Within SOGGA, platinum silicide (PtSi2) [Fm-3m, cubic] is found to have a calculated energy gap of 0.0 eV.